Calculated properties

BaSmFe₂O₅ in P4/mmm, No. 123 by r2SCAN+U → effective mass of holes in the a–b plane 3.5 m_e, hole effective mass along c 0.85 m_e